MEAM (force field) gives PdNi [P-6m2] (+0.75% biaxial strain in the (10-10) plane) an energy relative to the unstrained cell of 1.302 meV/atom and a mean in-plane stress, positive in tension of 2.081 GPa.